DFT results

We ran r2SCAN with a full core hole on an O atom (neighbours Ga at 1.83 Å (which has 4 O), Ga at 1.97 Å (5 O), In at 2.15 Å (6 O)) in amorphous indium gallium zinc oxide with an atomic ratio of In:Ga:Zn = 4:2:3 (melt-quench model no. 1, without defects, 1 eV smearing, energy calibration from the experimental ZnO peak position) (remark: such values missed their lab check; a learned potential made the glass) and found that its O K-edge onset energy (σ = 0.25 Mb) is 532.33 eV, its absorption-weighted mean photon energy ⟨E⟩ at the O K edge from 528 to 548 eV is 538.61 eV, its 1st peak energy in O K-XANES (of 2 peaks) is 534.3 eV and its energy position of oxygen K-edge XANES peak 2 of 2 is 538.4 eV.
When an O atom (neighbours Ga at 1.83 Å (which has 4 O), Ga at 1.83 Å (4 O), In at 2.20 Å (6 O)) in low-density amorphous InGaZnO₄ (5.24 g/cm³) (melt-quench model no. 3, without defects, 1 eV smearing, energy calibration from the experimental ZnO peak position) is calculated with r2SCAN with a full core hole (remark: such values missed their lab check; a learned potential made the glass), the O K-edge onset energy (σ = 0.25 Mb) is 532.62 eV, the absorption-weighted mean photon energy ⟨E⟩ at the O K edge from 528 to 548 eV is 538.56 eV, the 1st peak energy in O K-XANES (of 3 peaks) is 534.5 eV, the energy position of oxygen K-edge XANES peak 2 of 3 is 537.3 eV and the photon energy at the 3rd of 3 O K-edge absorption maxima is 541.7 eV.
We ran r2SCAN with a full core hole on an O atom (neighbours Zn at 1.90 Å (which has 4 O), Zn at 1.91 Å (4 O), In at 2.00 Å (4 O); 3.73 Å from the defect) at an O vacancy (charge +2; the missing O was bonded to 1 Ga and 2 Zn; nearest metals Ga at 1.8 Å, Zn at 2.6 Å, Zn at 3.0 Å, Zn at 3.3 Å and Zn at 3.5 Å) in amorphous In-Ga-Zn oxide (In:Ga:Zn = 1:3:6) (1 eV broadening, energy scale calibrated to ZnO's measured peak) (remark: such values missed their lab check; a learned potential made the glass; includes a lasting rearrangement of the glass) and found that its O K-edge onset energy (σ = 0.25 Mb) is 531.34 eV, its absorption-weighted mean photon energy ⟨E⟩ at the O K edge from 528 to 548 eV is 538.42 eV, its 1st peak energy in O K-XANES (of 4 peaks) is 535.8 eV, its energy position of oxygen K-edge XANES peak 2 of 4 is 536.9 eV, its photon energy at the 3rd of 4 O K-edge absorption maxima is 543.7 eV and its photon energy of the 4th of 4 absorption maxima at the oxygen K edge is 546.2 eV.
When an O atom (of a hydroxyl; neighbours Ga at 1.88 Å (which has 4 O), Zn at 2.05 Å (5 O), Zn at 2.24 Å (5 O); H at 1.010 Å; 1.01 Å from the defect) at interstitial H (charge +1; as a hydroxyl; nearest metals Zn at 2.3 Å, Ga at 2.4 Å, Ga at 2.7 Å, Zn at 2.8 Å and Zn at 3.2 Å) in amorphous indium gallium zinc oxide with an atomic ratio of In:Ga:Zn = 1:1:4 (convolved with a 1 eV broadening function, energies calibrated on the observed peak of ZnO) is calculated with r2SCAN with half a core hole (remark: such values missed their lab check; a learned potential made the glass; includes a lasting rearrangement of the glass), the O K-edge onset energy (σ = 0.25 Mb) is 534.04 eV, the absorption-weighted mean photon energy ⟨E⟩ at the O K edge from 528 to 548 eV is 540.49 eV, the 1st peak energy in O K-XANES (of 2 peaks) is 538.1 eV and the energy position of oxygen K-edge XANES peak 2 of 2 is 541.0 eV.